Calculated properties

Compound; Symmetry; System; Functional; Remark; Result
Pb3S2Se; P21/m, no. 11; (010)-oriented surface, thickness t = 8.4 Å; WC; doubtful: it includes the strain energy of another functional's geometry; surface energy γ 0.40 J/m²
Ni2PtCo4; R3m, no. 160; (11-20)-oriented surface, thickness t = 5.1 Å; PBEsol; doubtful: the cell isn't fully relaxed; magnetization M 1.26 Bohr magnetons per atom
GaMn4Ta; F-43m, no. 216; neutral antisite Ga on the Mn sublattice, 24-atom host supercell; HISS; -; "electronic DOS in a window of about ±0.4 eV centered on the Fermi energy 0.229 states/eV per atom; DOS spin polarization near EF -43.30 %; net spin magnetic moment per cell 50.2 μB; largest single-site spin moment (m_max) 3.732 μB"
Ti6GaSi; P-6m2; Ge substituting for Si, 1 in 6; SevenNet-l3i5 (machine-learned potential); -; energy of substitution 0.01 eV